Computed values

Calculations on germanium on the indium site (Ge_In) in ZnInGaO4 (R3m, rhombohedral) with DD-RSH-CAM yield a d_NN(Ge–O) at q = +1 of 1.94 Å and a distance of the Ge atom from the lattice site, charge +1 of 0.01 Å.